an O vacancy near the interface of amorphous Al2O3 on amorphous SiO2 (5.9 Å into the amorphous SiO2 from interface 2, at a site bonded to 2 Si) was studied in DFT-HSE06 (remark: one site in one model; shallow levels aren't counted), where its thermodynamically stable charge state with E$_{F}$ at the valence band maximum of amorphous Al$_{2}$O$_{3}$ equals 2 e and its thermodynamically stable charge state for E$_{F}$ at the a-Al$_{2}$O$_{3}$ CBM equals 0.00 e.

Within optB88-vdW//rev-vdW-DF2, the reaction SiH3F* → SiH3* + F* on Si-terminated IrSi(011) (axes b < a < c) (remark: the same calculation in rev-vdW-DF2 missed its lab check; it probably has a faster way to split) is found to have an activation barrier relative to the adsorbed reactant of 0.44 eV and an E$_{TS}$ relative to the gas-phase reactant of 0.14 eV.

Within HSE06-D3(BJ)//r2SCAN+rVV10 with a CCSD(T) cluster correction, the reaction SiCl2(g) + Cl* → SiCl3* (insertion in a surface bond) at a surface Si atom on chlorine-passivated silicon (111) surface (1.15 nm² surface cell) (remark: not checked against measurements) is found to have an E$_{ads}$ of the unreacted molecule (negative = bound) of -0.33 eV and a product energy referenced to the separated reactants of -0.83 eV.

Within rev-vdW-DF2, the reaction Mo((CH3)3CN)2(N(CH3)2)2* → Mo((CH3)3CN)2(N(CH3)2)* + N(CH3)2* on Mo(110) precovered with 24.0 B per nm² (surface cell area 1.75 nm²) (remark: this method missed its lab check on clean surfaces' barriers; the search may have missed a lower arrangement of the layer; it binds differently on the clean surface) is found to have a transition-state destabilisation relative to the clean surface, both energies referenced to the gas (positive = less stable) of 0.46 eV.

The etch step *NbF2 + *F → NbF3(g) (the Nb is an adatom, and takes F from the terrace) on Nb(110) at a terrace loading of 3.3 F/nm² (1.23 nm² surface cell) was studied in r2SCAN+rVV10, where its zero-point correction to the activation barrier equals -0.02 eV.

Within a collision-limit estimate on ωB97M-V//PBE0-D3(BJ), the gas-phase reaction SiF3(NC4H8) → SiF3 + NC4H8 (NC4H8: pyrrolidino) (remark: not checked against measurements) is found to have a log10 of an upper bound on the high-pressure rate constant in s⁻¹ at 200 °C of -29.5, a log10 of an upper bound on the high-pressure rate constant in s⁻¹ at 300 °C of -21.0 and a log10 of an upper bound on the high-pressure rate constant in s⁻¹ at 400 °C of -15.0.

Rb2Zn5Sb4 [Cmcm] (r2SCAN structure, axes b < a < c) was studied in PBEsol + Boltzmann transport with a constant mean free path (remark: the same calculation in r2SCAN missed its lab check; without dispersion, so weakly bound layers or chains may lie too far apart; its Fermi surface is small, so slight doping could change this greatly; it has a gap, or nearly one, in some functional, so may be no metal; a component's sign depends on the scattering that is assumed; so anisotropic that a polycrystal's value can lie far from the mean), where its ordinary R$_{H}$ at 295 K (H ∥ a, low-field limit, negative if electron-like) equals 34.6 ×10⁻¹⁰ m³/C, its normal Hall coefficient at 295 K (low field along b, negative for n-type conduction) equals -28.1 ×10⁻¹⁰ m³/C, its ordinary Hall resistivity per unit field ρ$_{H}$/B at 295 K for weak B along c (negative for electron-like conduction) equals 98.1 ×10⁻¹⁰ m³/C and its directionally averaged low-field Hall coefficient R$_{0}$ at T = 295 K equals 34.9 ×10⁻¹⁰ m³/C.

Within ωB97M-V//ωB97X-D3(BJ), the gas-phase dissociative ionization e⁻ + EtNH2 → CH2NH2 + CH3⁺ + 2 e⁻ (parent molecule: ethylamine) is found to have a thermodynamic threshold (T = 0 K) of 13.21 eV.

A substitutional In impurity at the Si site in WSi$_{2}$ [I4/mmm, no. 139] was studied in DFT-r2SCAN, where its partial charge on indium from Bader analysis equals 0.29 e, its In site moment, m(In) equals 0.0 μB, its defect relaxation volume equals 9.2 Å3, its shortest In-Si interatomic distance equals 2.65 angstrom and its shortest In-W interatomic distance equals 2.67 angstrom.

Within r2SCAN+rVV10, an unsupported (110) nanosheet comprising 4 cationic layers of orthorhombic Pbcn-Hf$_{0.5}$Zr$_{0.5}$O$_{2}$ (indexed with a = 5.0 Å, b = 5.7 Å, c = 5.2 Å, alternating Hf/Zr layers, no adsorbates) (remark: not checked against measurements; the k-mesh can miss a band edge) is found to have an ionization energy averaged over both surfaces of 6.65 eV, a mean of the top- and bottom-surface EAs of 2.10 eV and a theoretical bandgap energy (counting any surface states) of 4.5 eV.

the aqueous cleavage of the Si-N bond of Si(OH)3-NHSiH3 (a cluster model of silicon nitride) by HF2⁻ (3 further explicit waters, etchant at 1 mol/L, associative path) was studied in PBE0-D3(BJ)/SMD//B3LYP-D4 (remark: this method missed its lab check), where its Gibbs free energy of the reactant complex relative to the separated reactants at 25 °C equals 6.8 kJ mol⁻¹, its ΔG at 25 °C from the separated reactants to the first transition state (Si–F bond formation with hydrogen transfer) equals 49.2 kJ mol⁻¹, its relative Gibbs energy of intermediate 1 (adduct, 25 °C, separated reactants = 0) equals 32.4 kJ mol⁻¹, its Gibbs energy ΔG at 25 °C of transition state 2 (2 hydrogen transfers) referenced to infinitely separated reactants equals 54.3 kJ mol⁻¹, its G(INT2, adduct) − G(separated reactants) at 25 °C equals 2.5 kJ mol⁻¹ and its G$_{rel}$ of the 3rd TS (Si-N bond-breaking step, T = 25 °C, zero at isolated reactants) equals 12.3 kJ mol⁻¹.

Within ωB97M-V//r2SCAN+rVV10, SiI4 adsorbed on bare anatase TiO2(101) (coverage 0.86 per nm², reacted: split into SiI3 (on O and Ti) and I (on Ti), 1 I-Si bond opened) (remark: not checked against measurements; other products may be lower) is found to have a reactive adsorption energy from the gas (negative if exothermic) of -1.95 eV.

Within DFT-r2SCAN, GaN (wurtzite), Er content 8.33% of cation sites (no applied stress, one SQS realization with cell contents Ga$_{44}$Er$_{4}$N$_{48}$, uniformly poled (one domain)) (remark: not checked against measurements) is found to have a piezoelectric coefficient e$_{33}$ of 1.01 C/m², a piezoelectric coefficient e$_{31}$ of -0.46 C/m², a piezoelectric coefficient e$_{15}$ of -0.28 C/m² and an e$_{31}$,f of -0.78 C/m².

Within DFT-r2SCAN, one H atom captured in an O vacancy in a-InGaZnO_x (In:Ga:Zn = 2:1:3) (charge: +1, H–In bonds: 1.79 Å and 2.31 Å, nearest O to H: 2.43 Å) (remark: a learned potential made the glass; this method's wavenumbers just missed their lab check) is found to have a highest-frequency H vibrational mode (harmonic) of 1570 1/cm and a Bader net charge on hydrogen of -0.43 e.

CaF2-type PtGa$_{2}$ (DFT-r2SCAN optimised crystal structure) was studied in DFT-r2SCAN, where its average Fermi velocity equals 11.9 ×10⁵ m/s.

Within r2SCAN+rVV10, one HCl molecule in carbon-doped oxide (SiCOH) with one CH3 for every three Si (amorphous Si$_{30}$C$_{10}$O$_{55}$H$_{30}$ model) (saddle point at one cell's diffusion bottleneck, centred 1.48 Å from the closest atom of the pristine glass, with a shortest contact of 1.78 Å (H–H)) (remark: the glass is a bond-switching model; the top is approximate, as no saddle converged) is found to have a largest harmonic wavenumber of the guest species with the host immobilized of 2820 1/cm, a 2nd largest harmonic wavenumber of the guest species with the host immobilized of 280 1/cm, a harmonic vibrational frequency of the guest's 3rd highest mode with the glass atoms frozen of 250 1/cm, a 4th highest harmonic frequency of the guest (host atoms fixed) of 130 1/cm and a 5th highest harmonic frequency of the guest (host atoms fixed) of 40 1/cm.